DFT results

PBEsol gives iron indium nitride (Fe₇InN₂) in Fm3̄m a density of states within about 0.4 eV of the Fermi energy of 1.170 states/eV per atom, an electron spin polarization in an energy window around EF of -23.11 % and a largest atomic spin magnetic moment of 3.015 μB.

r2SCAN predicts that an Ag_Au center in yttrium gold antimonide (Y₅Au₂Sb) in I4/mcm (site fraction 1/8) has a density of states within about 0.4 eV of the Fermi energy of 0.784 states/eV per atom.